| Compound | Symmetry | Case | Method | Remark | Result |
|---|---|---|---|---|---|
| rhombohedral vanadium(IV) selenide | R3m, no. 160 | - | r2SCAN+D3(BJ) | - | density of states within about 0.2 eV of the Fermi level 0.388 states/eV per atom; spin polarisation near the Fermi level 17.88 %; largest spin moment on one atom 1.207 μB |
| tetragonal TiNi2In | P4/mmm, no. 123 | - | HSE06 hybrid DFT | without LO-TO splitting | highest zone-center phonon 286 cm⁻¹ |
| orthorhombic Pb3HgS4 | Pmm2, no. 25 | - | HSEsol | - | calculated band gap 0.21 eV |
| orthorhombic Al3BAs3Sb | Amm2, no. 38 | - | HSE06 hybrid DFT | - | calculated smallest direct gap 1.425 eV |
| monoclinic C4H10Se | P21, no. 4 | at p = 3 GPa | mTASK | - | hole mass (harmonic mean over directions) 4.455 m_e |
| cubic SrAlBr6 | Fm-3m, no. 225 | - | r2SCAN-L | - | density of states within about 0.2 eV of the Fermi level 1.185 states/eV per atom |
| tetragonal FeCo2Al3 | I4/mmm, no. 139 | - | EAM (force field) | - | volume 13.1 Å³ per atom |
| orthorhombic C6H2Br2N2O | P212121, no. 19 | at p = 4 GPa | r2SCAN+D3(BJ) | - | electron effective mass 3.24 electron masses |
| hexagonal Ti2Co3Si | P63/mmc, no. 194 | - | DFT (PBEsol) | - | volume 11.9 Å³ per atom |
| tetragonal Ag2PbSiO4 | I-4, no. 82 | - | HSE12s | - | calculated smallest direct gap 2.811 eV |
| cubic Hf3Al | Pm-3n, no. 223 | - | r2SCAN meta-GGA | - | calculated band gap 0.00 eV |
| monoclinic BaSrTl4S4 | P2/m, no. 10 | - | N12 | doubtful | electron effective mass 0.37 electron masses |